Simulation summary

## CaFe2TiO6 (space group No. 146)
PBEsol results
density: 4.595 g/cm³
mean distance to the nearest neighbour: 1.954 Å
lattice constant a: 5.177 Å
lattice constant c: 13.81 Å
mean distance from the Ca site to its 9 nearest neighbours: 2.589 Å

## CaRuO3 (space group I4/mcm), on the lattice of SrRuO3
WC results
density of states within about 0.2 eV of the Fermi level: 0.652 states/eV per atom
spin polarisation near the Fermi level: -27.72 %
largest spin moment on one atom: 1.091 μB

## ZrNb4VN6 (space group No. 156)
PBE results
remark: doubtful: it includes the strain energy of another functional's geometry
energy of formation: -1.09 eV per atom

## ordered Ga0.5Al1.5O3 (space group No. 146), +3.6% shear, axes [11-20] and [0001]
PBE results
mean electron mass: 0.38 electron masses

## ordered Ge0.25Si0.75O2 (space group No. 10), -3.6% strain along [100], no Poisson relaxation
rigid-ion Morse (force field) results
energy relative to the unstrained cell: 17.43 meV/atom
uniaxial stress, positive in tension: -18.79 GPa

## ZrMoS4 (space group No. 187), -2.4% biaxial strain in (0001), no Poisson relaxation
GFN1-xTB (tight binding) results
remark: doubtful: it relaxed to a cell whose proportions differ from the given one's by over 8%
energy relative to the unstrained cell: 13.41 meV/atom
mean in-plane stress, positive in tension: -4.831 GPa

## ordered Zr0.5Ti0.5Si0.5Ge0.5 (space group No. 47), uniaxially strained by +1% along [001]
PET-MAD-S 1.6 (machine-learned potential) results
volume: 17.1 Å³ per atom

## YSc2N3 (space group No. 164), uniaxially strained by +1% along [0001]
PBEsol results
lowest optical phonon at the zone centre (negative if imaginary): 149.9 cm⁻¹

## ordered PtS0.25Se0.25Te1.5 (space group No. 6)
rev-vdW-DF2 results
density of states within about 0.4 eV of the Fermi level: 0.392 states/eV per atom

## CsRbCrF6 (space group No. 63)
PBE+U results
volume: 18.5 Å³ per atom

## AlB2N3 (space group No. 42)
rev-vdW-DF2 results
mean electron mass: 0.62 electron masses

## iron ditelluride (space group No. 164)
PBE results
remark: doubtful: it includes the strain energy of another functional's geometry
energy relative to the Pnnm structure: 125.4 meV/atom